Calculated properties

CrBiSe3 in P21/m by r2SCAN+rVV10 => shortest contact between layers 3.83 Å
CdZnSe2 in P3m1, Cd vacancy by r2SCAN+rVV10 with HSE06 band edges (remark: further charges may be stable) => transition level above valence band (-1/-2) 0.94 eV, transition level below conduction band (-1/-2) 0.82 eV
Ga3AlP4 in I-42m, (001) surface, ending in half a plane of Ga over 2 P by r2SCAN meta-GGA => outer atoms move out from slab middle (Ga) -1.09 Å
ZrMgN2 (101) in I41/amd, MgN termination above ZrN, from the bulk band edges by HSE06 hybrid DFT => electron affinity 3.06 eV
monoclinic ZrO2 in P21/c, Ca on Zr's site next to Sc on Zr's site by HSE06 hybrid DFT => binding energy (positive if they attract) (Fermi level at mid-gap) -0.29 eV, binding energy (positive if they attract) (Fermi level at the conduction band's bottom) -0.29 eV
Ga2PdDy (010) in Cmcm, Dy termination above 2 Ga by r2SCAN meta-GGA => outer atoms move out from slab middle (Dy) -0.12 Å
In4Au4Ba3 (100) in Immm, In4Au4Ba3 termination above In4Au4Ba3 by r2SCAN meta-GGA => surface energy 0.77 J/m²
Cd2MgTe3 in Cc, Cd-on-Te antisite, Wyck. 4a, frac. coords. 0.38 0.42 0.13 by DD-RSH-CAM (remark: further charges may be stable) => transition level above valence band (+2/0) 1.45 eV, transition level below conduction band (+2/0) 1.18 eV, transition level above valence band (0/-2) 2.51 eV, transition level below conduction band (0/-2) 0.12 eV
η2-AlCu (51-1), CuAl2 termination above Cu3Al by r2SCAN meta-GGA => work function 4.67 eV
ZrNF (11-1) in P21/c, F termination above N by r2SCAN meta-GGA => outer atoms move out from slab middle (F) -0.23 Å
HfO2 in Pca21, Hf vacancy by PBE0 (remark: v_Hf(-4) may not be converged; v_Hf can rearrange into a lower defect) => transition level above valence band (-2/-4) 2.37 eV
Y2MoMnO7 in Fd-3m, substitutionally disordered alloy by r2SCAN+U => volume 12.0 Å³ per atom